Computed values

HISS run on a Si vacancy near the interface of pseudomorphic Ge on Si(001), 3.4 Å into the Si from interface 1, at a site bonded to 4 Si (remark: one site in one model; one charge is only metastable; a nearby site is lower; a lower state of another sort isn't counted; the defect moves or rebonds away from this site; the same calculation in HSE06 missed its lab check) finished: 0/-1 CTL with respect to the VBM of Ge = -0.12 eV
HSE06 run on oxygen vacancy near the HfO2/Ge(001) interface, 0.4 Å into amorphous HfO2 from interface 1, the upper Ge(001) face against HfO2 (remark: one site in one model; a metastable level; includes a wider rearrangement of the stack; this method missed its lab check) finished: -1/-2 CTL with respect to the VBM of Ge = 0.57 eV
HISS run on regular Ge-Ge bond near the GeO2/Ge(001) interface with 2 H atoms added, 1.1 angstroms inside the germanium from interface 1 (remark: one site in one model; the passivant doesn't stay bonded at the defect; its depth differs with its charge; the same calculation in HSE06 missed its lab check) finished: +2/0 CTL with respect to the VBM of Ge = 0.23 eV